Computed values

Within PBEsol ΔSCF on r2SCAN geometries, substitutional osmium on the germanium site in rutile GeO₂ (charge +2, atom: Ge with 6 O at 1.83 to 1.98 Å, 3.5 Å from the defect) (remark: such values missed their lab check) is found to have a Ge 2p core-level shift relative to the perfect crystal of 0.65 eV.